Compound & System & Functional & Remark & Insertion energy of the intact molecule from the gas phase to a site beside the bond in the empty glass [eV] \\
\hline
amorphous SiO2 with one OH group per six Si atoms (Si36O75H6 model) & reaction Si-OH + NH3 → Si-NH2 + H2O of one molecule with one Si-OH bond, for a representative 1.61 Å bond between the Si under attack (bound to 4 O) and the leaving-group O (bound to 1 H and 1 Si, bond angle 119°) & PBE0-D3(BJ) on r2SCAN+rVV10 geometries & not checked against measurements; the glass is a bond-switching model & -0.41 \\
Hf2Si2O5N2 with an amorphous structure & reaction Hf-N + H2O → Hf-OH + H-N of one molecule with one Hf-N bond, a 2.12 Å bond chosen as representative, with 3 O and 2 N on the attacked Hf and 1 Si and 2 Hf on the leaving N, whose other bonds make 99° and 135° with it & r2SCAN on r2SCAN+rVV10 geometries & not checked against measurements; a learned potential made the glass; the search is unsure in glasses with a metal & 0.46 \\
Si2N2O with an amorphous structure & reaction Si-O + H2O → Si-OH + H-O of one molecule with one Si-O bond, one bond chosen as representative, 1.64 Å long, coordination 1 O + 3 N at the attacked Si and 2 Si at the leaving O, angle at that O 128° & r2SCAN on r2SCAN+rVV10 geometries & not checked against measurements; a learned potential made the glass & 0.06 \\
hydrogenated amorphous silicon carbide (SiC:H) with 42% H (modelled as Si40C44H60) & reaction Si-CH3 + HCl → Si-Cl + CH4 of one molecule with one Si-CH3 bond, at one 1.87 Å bond picked for a low transition state, with the attacked Si bonded to 1 H and 3 C, and the leaving C to 3 H and 1 Si at angles of 107°, 112° and 114° to the bond & rev-vdW-DF2 on r2SCAN+rVV10 geometries & not checked against measurements; the glass is a bond-switching model & 0.00 \\
Si4O5N2 with an amorphous structure & reaction Si-O + HF → Si-F + H-O of one molecule with one Si-O bond, one representative site, d(Si–O) = 1.62 Å, ∠Si–O–Si = 131°, attacked Si bound to 4 O, leaving O to 2 Si & r2SCAN on r2SCAN+rVV10 geometries & not checked against measurements; a learned potential made the glass & -0.36 \\
Si44N62H26 model of a-SiN:H with 20% hydrogen content & reaction Si-H + H2 → Si-H + H2 of one molecule with one Si-H bond, scissile bond 1.47 Å, one site picked for low product energy, Si reaction center bound to 1 H and 3 N, departing H bound to 1 Si & PBE0-D3(BJ) on r2SCAN+rVV10 geometries & not checked against measurements; the glass is a bond-switching model & -0.17 \\
amorphous Ta2O5 & reaction Ta-O + NH3 → Ta-NH2 + H-O of one molecule with one Ta-O bond, at one 2.04 Å bond picked for a low transition state, with the attacked Ta bonded to 6 O, and the leaving O to 2 Ta at an angle of 110° to the bond & r2SCAN on r2SCAN+rVV10 geometries & not checked against measurements; a learned potential made the glass; other bonds change too; the search is unsure in glasses with a metal & -0.18 \\
B-doped silica glass with B/Si = 4/15 (simulated as Si30B8O72) & reaction B-O + NH3 → B-NH2 + H-O of one molecule with one B-O bond, for cleavage of one typical 1.36 Å bond between the B under attack (bound to 3 O) and the departing O (bound to 1 B and 1 Si, bond angle 145°) & r2SCAN+rVV10 & not checked against measurements; the glass is a bond-switching model; other bonds change too & -1.03 \\
FSG (SiOF) with 7 at.% F (modeled as Si36F8O68) & reaction Si-F + H2O → Si-OH + HF of one molecule with one Si-F bond, local environment of one 1.58 Å bond selected for an energetically low transition state: target Si linked to 1 F and 3 O, outgoing F to 1 Si & r2SCAN on r2SCAN+rVV10 geometries & not checked against measurements; the glass is a bond-switching model & 0.44 \\
amorphous SiCN:H with a hydrogen content of 39 at.% (simulation cell Si36N22C28H54) & reaction Si-H + H2 → Si-H + H2 of one molecule with one Si-H bond, local environment of one 1.48 Å bond selected for an energetically low transition state: target Si linked to 1 H and 3 C, outgoing H to 1 Si & PBE0-D3(BJ) on r2SCAN+rVV10 geometries & not checked against measurements; the glass is a bond-switching model & 0.14 \\
PSG with a 1:8 P:Si atomic ratio (modeled as Si32P4O74) & reaction P-O + HF → P-F + H-O of one molecule with one P-O bond, for one 1.58 Å P–O bond chosen for a low-energy transition state, attacked P bonded to 4 O, leaving O bonded to 1 P and 1 Si with a bond angle of 137° & r2SCAN on r2SCAN+rVV10 geometries & not checked against measurements; the glass is a bond-switching model & -0.65 \\
Al2SiO5 with an amorphous structure & reaction Al-O + H2O → Al-OH + H-O of one molecule with one Al-O bond, scission of a representative 1.81 Å bond, with 4 O around the attacked aluminum and 3 Al around the leaving oxygen, whose other bonds lie 110° and 115° from it & r2SCAN on r2SCAN+rVV10 geometries & not checked against measurements; a learned potential made the glass; other bonds change too; the search is unsure in glasses with a metal & -0.32 \\
amorphous SiOₓ with x = 1.5 (modelled as Si44O66) & reaction Si-O + HF → Si-F + H-O of one molecule with one Si-O bond, at one 1.63 Å bond picked as typical, with the attacked Si bonded to 3 O and 1 Si, and the leaving O to 2 Si at an angle of 137° to the bond & r2SCAN on r2SCAN+rVV10 geometries & not checked against measurements; the glass is a bond-switching model & -0.43 \\
OSG (SiCOH) with two methyl groups per three Si atoms (modeled as Si27C18O45H54) & reaction Si-O + H2S → Si-SH + H-O of one molecule with one Si-O bond, one representative site, d(Si–O) = 1.62 Å, ∠Si–O–Si = 139°, attacked Si bound to 4 O, leaving O to 2 Si & r2SCAN+rVV10 & not checked against measurements; the glass is a bond-switching model & -0.37 \\
glassy SiO_x at x = 1.75 (Si40O70 structural model) & reaction Si-O + H2O → Si-OH + H-O of one molecule with one Si-O bond, one representative site, d(Si–O) = 1.63 Å, ∠Si–O–Si = 139°, attacked Si bound to 4 O, leaving O to 2 Si & rev-vdW-DF2 on r2SCAN+rVV10 geometries & not checked against measurements; the glass is a bond-switching model & -0.53 \\
SiO2 with an amorphous structure & reaction Si-O + H2 → Si-H + H-O of one molecule with one Si-O bond, single site chosen for a low-energy product: bond length 1.64 Å, Si under attack with 4 O neighbors, departing O with 2 Si neighbors and a bond angle of 157° & rev-vdW-DF2 on r2SCAN+rVV10 geometries & not checked against measurements; a learned potential made the glass & 0.15 \\
borophosphosilicate glass (BPSG) with 3 B and 2 P atoms per 14 Si atoms (Si28B6P4O75 cell) & reaction P=O + H2O → P(OH)-OH of one molecule with one P=O bond, at one 1.46 Å bond picked for a low product, with the attacked P bonded to 4 O, and the double bond's O to 1 P & r2SCAN+rVV10 & not checked against measurements; the glass is a bond-switching model; other bonds change too & -1.05 \\
ZrSiO4 with an amorphous structure & reaction Zr-O + H2O → Zr-OH + H-O of one molecule with one Zr-O bond, for cleavage of one 2.02 Å bond chosen for its low final-state energy, with attack on Zr bound to 6 O and the leaving O bridging 3 Zr at 92° and 159° to the cleaved bond & r2SCAN+rVV10 & not checked against measurements; a learned potential made the glass; other bonds change too; the search is unsure in glasses with a metal & -1.15 \\
OSG network (SiCOH) of composition Si30C10O55H30 with a third as many CH3 groups as silicon atoms & reaction Si-CH3 + HCl → Si-Cl + CH4 of one molecule with one Si-CH3 bond, scissile bond of 1.84 Å chosen to give a low-energy transition structure, attacked Si center bearing 3 O and 1 C, departing C bearing 3 H and 1 Si, angled 110°, 111° and 112° from that bond & r2SCAN+rVV10 & not checked against measurements; the glass is a bond-switching model & -0.40 \\
amorphous SiBCN with 8% H (modelled as Si28B24N54C8H10) & reaction Si-C + NH3 → Si-NH2 + H-C of one molecule with one Si-C bond, at one 1.82 Å bond picked as typical, with the attacked Si bonded to 3 N and 1 C, and the leaving C to 2 B and 2 Si at angles of 104°, 111° and 119° to the bond & rev-vdW-DF2 on r2SCAN+rVV10 geometries & not checked against measurements; the glass is a bond-switching model; other bonds change too; this glass's gap and easiest reactions may be those of defects & 8.01 \\
HfO2 with an amorphous structure & reaction Hf-O + H2 → Hf-H + H-O of one molecule with one Hf-O bond, one representative scissile bond (2.17 Å), attacked Hf centre bound to 7 O, leaving-group O bound to 4 Hf at 101°, 106° and 130° to the scissile bond & rev-vdW-DF2 on r2SCAN+rVV10 geometries & not checked against measurements; a learned potential made the glass; the search is unsure in glasses with a metal & 0.44 \\
amorphous Y2Si2O7 & reaction Y-O + H2O → Y-OH + H-O of one molecule with one Y-O bond, at one 2.26 Å bond picked for a low product, with the attacked Y bonded to 8 O, and the leaving O to 1 Si and 2 Y at angles of 98° and 141° to the bond & r2SCAN on r2SCAN+rVV10 geometries & not checked against measurements; a learned potential made the glass; other bonds change too; the search is unsure in glasses with a metal & -1.48 \\
silicon-rich hydrogenated amorphous silicon nitride (SiN:H) with 13% H (modelled as Si52N56H16) & reaction Si-N + H2 → Si-H + H-N of one molecule with one Si-N bond, at one 1.79 Å bond picked for a low product, with the attacked Si bonded to 3 N and 1 Si, and the leaving N to 3 Si at angles of 111° and 128° to the bond & r2SCAN+rVV10 & not checked against measurements; the glass is a bond-switching model & 0.16 \\
amorphous Zn2SiO4 & reaction Si-O + HF → Si-F + H-O of one molecule with one Si-O bond, at one 1.65 Å bond picked as typical, with the attacked Si bonded to 4 O, and the leaving O to 1 Si and 2 Zn at angles of 117° and 134° to the bond & r2SCAN on r2SCAN+rVV10 geometries & not checked against measurements; a learned potential made the glass; the search is unsure in glasses with a metal & -0.03 \\
low-k organosilicate glass (SiCOH) with a 1:1 CH3:Si ratio (Si22C22O33H66 supercell) & reaction Si-O + HF → Si-F + H-O of one molecule with one Si-O bond, at one 1.63 Å bond selected for a low product energy, attacked Si coordinated by 3 O and 1 C, leaving O by 2 Si, Si–O–Si angle 135° & PBE0-D3(BJ) on r2SCAN+rVV10 geometries & not checked against measurements; the glass is a bond-switching model & -0.13 \\
Na2Si2O5 with an amorphous structure & reaction Na-O + H2O → Na-OH + H-O of one molecule with one Na-O bond, at a representative 2.33 Å Na–O bond, with the attacked Na coordinated by 5 O, and the leaving O by 1 Si and 3 Na at 94°, 101° and 113° to that bond & r2SCAN on r2SCAN+rVV10 geometries & not checked against measurements; a learned potential made the glass; other bonds change too; the search is unsure in glasses with a metal & -0.71 \\
amorphous Ga2O3 & reaction Ga-O + H2O → Ga-OH + H-O of one molecule with one Ga-O bond, at one 1.89 Å bond picked for a low transition state, with the attacked Ga bonded to 5 O, and the leaving O to 3 Ga at angles of 103° and 118° to the bond & rev-vdW-DF2 on r2SCAN+rVV10 geometries & not checked against measurements; a learned potential made the glass; other bonds change too; the search is unsure in glasses with a metal & -0.41 \\
amorphous SiOC (9 at.% C, no H, modeled as Si42C10O64) & reaction Si-C + HF → Si-F + H-C of one molecule with one Si-C bond, one site selected for low TS energy, d(Si–C) = 2.05 Å, attacked Si with 2 O and 2 C neighbors, leaving C with 4 Si, ∠Si–C–Si = 100°, 101°, 113° from the attacked bond & PBE0-D3(BJ) on r2SCAN+rVV10 geometries & not checked against measurements; the glass is a bond-switching model & -0.35 \\
amorphous Si:H at 10 at.% H concentration (cell composition H12Si108) & reaction Si-H + H2 → Si-H + H2 of one molecule with one Si-H bond, at one 1.49 Å bond picked as typical, with the attacked Si bonded to 1 H and 3 Si, and the leaving H to 1 Si & r2SCAN+rVV10 & not checked against measurements; a learned potential made the glass; some cells of the glass have a lower form & 0.22 \\